Compound	Functional	Bulk modulus B [GPa]
spinel Sc2MgTe4	r²SCAN+rVV10	49